DFT results

Compound & Case & Method & Remark & Bader charge of Mn (at the transition state of migration) [e] & Net spin moment (at the transition state of migration) [μB] & Distance from Mn to its nearest atom (at the transition state of migration) [Å] & Strain energy of the glass (at the transition state of migration) [eV] \\
\hline
Mn interstitial in a-Al2O3 & charge state 0, averaged over cells & r2SCAN & a learned potential made the glass; charge or spin leaves the guest in some cells; an electronic state is unsure & 1.13 & 5 & 1.97 & 6.12 \\